First-principles data

formula, space group, system, functional, remark, result
cubic nickel monoaluminide, "Pm-3m, no. 221", "Ta diffusion via vacancies, Al-site substitutional–vacancy pair, vacancy also on the Al site", optB86b-vdW on r2SCAN geometries, not checked against measurements, solute–vacancy binding enthalpy at 0 K (positive when the pair is bound) 0.34 eV
isolated neutral Ti–Ag atom pair, -, "pair energy minus the sum of the isolated-atom energies, lowest state found", scalar-relativistic Hartree-Fock, not checked against measurements, V(r = 2 Å) 2.835 eV; V(r = 2.2 Å) 1.137 eV; V(r = 2.4 Å) 0.248 eV
amorphous In-Ga-Zn oxide (In:Ga:Zn = 2:2:1), -, "O atom (bonded to 1 In, 1 Ga and 1 Zn; 1.67 Å from the defect) at interstitial H (charge +1; as a hydroxyl; nearest metals Ga at 2.3 Å, Ga at 2.4 Å, Ga at 2.6 Å, Zn at 2.7 Å and In at 2.7 Å)", r²SCAN, "not checked against measurements; a learned potential made the glass; without the cell's charged background, about 0.2 eV higher per unit of positive charge; with the core hole its sign may differ", "initial-state O 1s core-level binding energy shift relative to the O average in the defect-free film 0.40 eV; O 1s BE shift (initial state only, same atom, defective minus pristine) 0.46 eV"
bare (110) face of tungsten, -, "reaction SiH2(NEt2)2 → SiH(NEt2)2* + H* (SiH2(NEt2)2 = bis(diethylamino)silane), simulation cell cross-section 1.13 nm²", r2SCAN+rVV10, -, dTS(Si–H) of the bond cleaved in the reaction 2.05 Å; lower limit on the imaginary-mode wavenumber at the TS 602 cm⁻¹; zero-point vibrational energy (ZPVE) correction to the transition-state energy vs separated reactants -0.09 eV
a free-standing (100) film of 6 cation layers cut from non-polar orthorhombic (Pbcn) Hf0.5Zr0.5O2, -, "indexed on a 4.9 × 5.7 × 5.2 Å cell, Hf and Zr in alternate planes, with 2 H2O taken up on each face per 30 Å² cell", HSE06 on r2SCAN+rVV10 geometries, not checked against measurements; sensitive to the arrangement of H; the k-mesh can miss a band edge, "mean electron affinity χ of the two faces, referenced to the bulk conduction band minimum 2.00 eV"
gaseous NbFCl, -, name: chlorofluoroniobium, ωB97M-V//ωB97X-D3(BJ), -, energy of the relaxed cation relative to the cation at the neutral geometry -0.15 eV
CH3CH(CH3)C(CH3)CH3 adsorbed on Al-terminated RuAl(100), -, -, r2SCAN+rVV10//rev-vdW-DF2, the same calculation in rev-vdW-DF2 missed its lab check, ΔE_form (ref. CH4(g) and H2(g)) 3.74 eV
reaction AlH(CH3)2* → AlH(CH3)* + CH3* on Al-terminated θ-CuAl2(001) precovered with 15.7 Al per nm², -, cell cross-section 1.46 nm^2, optB88-vdW//rev-vdW-DF2, the same calculation in rev-vdW-DF2 missed its lab check on clean surfaces' barriers, "Ea from the adsorbed reactant 0.44 eV; reverse activation barrier from the separately adsorbed products 0.53 eV; apparent activation barrier, referenced to the gas-phase reactant -0.98 eV; ΔETS relative to the clean surface (gas-phase reference for both) 0.37 eV"
gaseous GaMe(CH2tBu), -, name: methyl(neopentyl)gallium, ωB97M-V//ωB97X-D3(BJ), not checked against measurements, adiabatic ionization energy 5.58 eV
gas-phase reaction P(NMe2)3 + NH3 → P(NH2)(NMe2)2 + HNMe2, -, -, r2SCAN-D4//PBE0-D3(BJ), not checked against measurements, enthalpy of reaction at 298 K 10.0 kJ/mol
anatase TiO2 supercell of 8 formula units with 2 Sc and 2 Sb substituting for Ti, -, "most favorable arrangement found, no external stress", r2SCAN+rVV10, this method missed its lab check; these methods wrongly put other TiO2 phases below rutile, ΔE_tot w.r.t. the rutile-type phase 80.1 meV per formula unit
Al3Ni, Pnma, "randomly placed Ni vacancies, 6.2 per 100 lattice sites, or 25% of the Ni sites, atoms at rest, averaged over directions", LDA + Kubo-Greenwood on PBEsol geometries, not checked against measurements, ρ_res 31.2 μΩ-cm; residual resistivity per unit defect concentration 5.0 μΩ cm per % of sites
diamond cubic silicon, -, "interstitial C (C_i), charge +1, spin 1/2, about C2v symmetry, nucleus: Si with 1 C at 1.77 Å and 2 Si at 2.29 Å, 1.77 Å from the atom with the most spin", r2SCAN on HSE06 geometries, the isotropic part lacks core polarization, ²⁹Si isotropic hyperfine coupling constant 30.7 MHz; ²⁹Si anisotropic HFCC A_aniso (A∥ = A_iso + 2A_aniso) 0.53 MHz
an isolated pair of neutral Be and K atoms, -, "lowest electronic state found, positive if the K end is positive", scalar-relativistic r2SCAN, -, μ at 0.7 Å separation 0.26 D; μ at 0.8 Å separation 4.41 D; μ at 0.9 Å separation 4.82 D; μ at 1 Å separation 5.27 D; μ at 1.1 Å separation 4.42 D; μ at 1.2 Å separation 5.03 D
amorphous InGaZnO4, -, "O atom (bonded to 1 In and 2 Ga; 2.99 Å from the defect) at an O vacancy holding one H (charge -1; as H on metal; the missing O was bonded to 2 Ga and 1 Zn; nearest metals Ga at 1.9 Å, Zn at 2.5 Å, Ga at 2.9 Å, Ga at 3.1 Å and In at 3.6 Å)", LAK on r2SCAN geometries, "such values missed their lab check; a learned potential made the glass; metals trap two of the electrons, and in HSE06 such forms are almost never as stable as charge +1; includes a lasting rearrangement of the glass", C_Q(¹⁷O) 3.60 MHz
sellaite (magnesium fluoride), -, interstitial C (C_i), HSE06, a lower state may be missing; the host's gap may be too narrow; this method missed its lab check, (4+/2+) CTL above the VBM 2.26 eV; (4+/2+) CTL below the CBM 7.21 eV; (2+/0) CTL above the VBM 4.87 eV; (2+/0) CTL below the CBM 4.60 eV; (0/-) CTL above the VBM 7.11 eV; (0/-) CTL below the CBM 2.36 eV
short-circuited IrO2(100)/Pca2_1-Hf0.5Zr0.5O2(001)/IrO2(100) heterostructure with each electrode terminated by its O plane, -, "8 cation planes thick, ordered alloy, rutile IrO2 strained to fit the film, abrupt single-domain model, polarization counted from cubic fluorite, polarized from bottom to top, with one O moved from the film's outermost layer into the electrode at the bottom interface, one per 79 Å², neutral cell", PBEsol on r2SCAN+rVV10 geometries, not checked against measurements; the defect is spread over several sites; an unfinished lab check has two electrodes in the wrong order; the film became distorted at an interface, film-to-electrode O transfer energy ΔE 5.36 eV
the gas-phase dissociation TeCl4⁻ → TeCl3 + Cl⁻, -, -, ωB97M-V//ωB97X-D3(BJ), not checked against measurements, 0 K dissociation energy 2.19 eV
tetragonal V8N, "P42/mnm, no. 136", structure optimized with r2SCAN, r2SCAN + Boltzmann transport with a constant mean free path, this method missed its lab check; so anisotropic that a polycrystal's value can lie far from the mean, "normal Hall coefficient at 295 K (low field along a, negative for n-type conduction) 1.58 ×10⁻¹⁰ m³/C; ordinary Hall coefficient R0 in the low-field limit (T = 295 K, H ∥ c, negative for electrons) 2.27 ×10⁻¹⁰ m³/C; 295 K ordinary Hall coeff. (low field, avg. over directions, − for electrons, + for holes) 1.81 ×10⁻¹⁰ m³/C"
"second intermediate in the aqueous cleavage of the Zn-O bond of Zn(OH)(H2O)2-OSn(OH)3 (a cluster model of an oxide of In, Ga, Zn or Sn, such as IGZO or ITO) by oxalic acid", -, "3 further explicit waters, etchant at 1 mol/L, a path on which the metal first binds the new group; at this point: with the bond whole and a new group other than water on the metal", B3LYP-D4/C-PCM, -, Zn–O_LG distance (LG: leaving group) 2.057 Å
hexagonal cobalt, "P63/mmc, no. 194", "(0001) cleavage through a layer of substitutional Al on Co sites, Al coverage 4.78 atoms nm⁻² or 1 per 4 primitive 1×1 cells, no net cell charge, cleavage through a 1.98 Å interlayer gap, Al on the relaxed free surface after separation", PBEsol, -, net Bader charge of aluminum 1.48 e; minimum Al-Co distance 2.479 Å; z(Al) − z(topmost host atom) 0.32 Å; atomic magnetic moment of aluminum 0.05 μB
an O vacancy near the interface of nitrided SiO2 on the polar faces of 4H-SiC, -, "3.9 Å into the amorphous SiO2 from interface 1, the Si face, (0001), of 4H-SiC against nitrided SiO2, at a site bonded to 2 Si", HSE06, one site in one model, "M_tot (spin) for charge state +2 0.00 μB; shortest Si···Si separation across the vacancy, charge state +2 4.10 Å"
gaseous ZrCp(NMe2)3, -, name: (cyclopentadienyl)tris(dimethylamido)zirconium, ωB97M-V//ωB97X-D3(BJ), -, N 2p weight in the hole orbital created by vertical ionization 71 %; H 1s weight in the hole orbital created by vertical ionization 16 %; C 2p weight in the hole orbital created by vertical ionization 8 %; RMS radius of the orbital vacated by vertical ionization 2.1 Å
bare Cu(111), -, "surface Cu atom (bonded to H and 9 Cu; level with the adsorbate-free surface's top heavy atom; one of 3 alike) beside reacted SiH3Cl (split into ClH2Si (on Cu) and H (on Cu)), coverage 1.14 per nm²", PBEsol ΔSCF on r2SCAN+rVV10 geometries, "its lab check passed, but had no case like this; other products may be lower", Cu 2p3/2 XPS peak position on a Fermi-referenced binding-energy scale calibrated with one measured line 932.76 eV; ΔBE(Cu 2p3/2) vs. the substrate peak -0.05 eV
gas-phase dissociation mmp → Me2CO + CH2OMe, -, parent molecule: 1-methoxy-2-methyl-2-propoxyl radical, PBE0-D3(BJ)//ωB97X-D3(BJ), not checked against measurements, bond dissociation energy (BDE) at 0 K 0.05 eV
CH3NCNCH3(ads) → CH3NCNCH2(ads) + H(ads) on Si-terminated CoSi2(111), -, -, optB88-vdW//rev-vdW-DF2, not checked against measurements, reaction energy with each species adsorbed separately 0.86 eV
TiN(001)/a-HfO2/TiN(001) MIM structure with 5.2 added oxygen atoms per nm², -, O atom (bonded to 3 Hf at 2.13 to 2.18 Å and 1 La at 3.04 Å; bonded to the added La; 4.8 Å into the amorphous HfO2 from the electrode's outer plane) at La on Hf's site (2.9 Å into the amorphous HfO2 from the electrode's outer plane) in a stack, PBEsol ΔSCF on r2SCAN geometries, "atoms' shifts narrowly missed their lab check; one small model of the interface; the stack has a lower, rebuilt form; includes a wider rearrangement of the stack; atoms move off their sites; the oxide's binding energies are probably too high", Fermi-level-referenced O 1s binding energy (calibrated with one measured line) 530.33 eV
(41-52) twin interface in MoP (WC type), -, -, RPBE, not checked against measurements, grain boundary energy 1.708 J/m^2
clean TiSi2(001) with the C54 structure, -, "tricarbonyl(trimethylenemethane)ruthenium adsorbed on a full inhibitor layer of 3-hexyne (bound by hexyne → C6H9* + H*; 2.6 per nm²), supercell area 1.57 nm², p_gas = 10 Pa", transition-state theory on rev-vdW-DF2//r2SCAN+rVV10, not checked against measurements; the slab has a lower form; with estimated vibrations, "log10(θ) at adsorption-desorption equilibrium for the intact molecule, 250 °C, reactions ignored -10.3"
"atomic N adsorbed on hydroxylated monoclinic HfO2(-111), with 2.3 terminal OH, 2.3 bridging OH and 2.3 H2O per nm²", -, "coverage 0.76 per nm², reacted: NOH2 (with H2O from the surface, on Hf)", ωB97M-V//r2SCAN+rVV10, not checked against measurements; other products may be lower, E_ads for reactive adsorption from the gas phase (negative if exothermic) -1.83 eV
Al-terminated θ-CuAl2(110) under a thin melt-quenched TiN layer, -, "layer of 44 atoms per nm², mean of 2 samples, cut with its top layer 1.35 Å above the next (Al) layer, termination variant 1, 163 Å² surface cell", r2SCAN + Boltzmann transport, "this method missed its lab check on pure metals; a learned potential made the layer; so thin a layer can crystallize, which makes the result depend on the cell", "degree of diffuse electron scattering, 1 - p (0 when purely specular) 0.925; dρ/d(1/t) per surface in the thick-film limit, averaged over transport directions 12.11 μΩ cm nm; surface-scattering contribution to the resistivity–thickness product per surface, thick-film limit, current along [001] 11.20 μΩ cm nm; surface-scattering contribution to the resistivity–thickness product per surface, thick-film limit, current along [1-10] 13.02 μΩ cm nm"
"MeCp–SiI2 bond cleavage in adsorbed cyclo[C(CH3)(SiI2)CHCHCHCH] on Si-terminated PtSi(011) (both fragments adsorbed, axes b < a < c)", -, -, rev-vdW-DF2, not checked against measurements, reaction energy with each species adsorbed separately 0.33 eV